Calculated properties

Within LAK ΔSCF on r2SCAN geometries, an O atom (of a hydroxyl; neighbours In at 2.19 Å (which has 6 O), In at 2.23 Å (6 O), Ga at 2.24 Å (6 O); H at 0.981 Å; 0.98 Å from the defect) at interstitial H (charge -1; as a hydroxyl; nearest metals Ga at 2.6 Å, In at 2.7 Å, In at 2.7 Å, In at 2.8 Å and Ga at 3.0 Å) in amorphous oxide of In and Ga in the atomic ratio 2:1 (remark: a learned potential made the glass; it may ionize in a larger cell; metals trap two of the electrons, and in HSE06 such forms are almost never as stable as charge +1; without the cell's charged background, about 0.2 eV higher per unit of positive charge) is found to have a core-level O 1s binding-energy shift (relative to its element's mean in the defect-free film) of 1.77 eV.